First-principles data

ZrPdIn2 (P4/mmm), (110) surface, 9.1 Å film; r2SCAN meta-GGA; mean distance to the nearest neighbour: 2.842 Å; distance between the film's outermost nuclei: 7.034 Å; shortest distance between two atoms: 2.737 Å